bismuth zinc titanate [R3] was studied in HSE06, where its formation energy from the elements equals -1.80 eV atom⁻¹. Within r2SCAN, NaAu4Cd2 [I4/mmm] is found to have a formation energy from the elements of -0.28 eV atom⁻¹. LaBN [Cmcm] was studied in r2SCAN, where its formation energy from the elements equals -1.19 eV atom⁻¹. LuSiI [P-3m1] was studied in r2SCAN+rVV10, where its formation energy from the elements equals -1.04 eV atom⁻¹.